Simulation summary

We ran r2SCAN on hexagonal Au1 C2 Zn1 Zr4 (P-6m2, no. 187) and found that its 2p-projected electron count per C site in the occupied bands is 3.3 and its EF-referenced center of mass of the occupied C 2p partial DOS is -3.11 eV.
We ran r2SCAN on tetragonal Pt1 Ru1 Sc2 (P4/mmm, no. 123) and found that its 3d-projected electron count per Sc site in the occupied bands is 1.8, its EF-referenced center of mass of the occupied Sc 3d partial DOS is -2.46 eV, its 4d-projected electron count per Ru site in the occupied bands is 7.5, its EF-referenced center of mass of the occupied Ru 4d partial DOS is -2.04 eV, its 5d-projected electron count per Pt site in the occupied bands is 9.0 and its EF-referenced center of mass of the occupied Pt 5d partial DOS is -3.78 eV.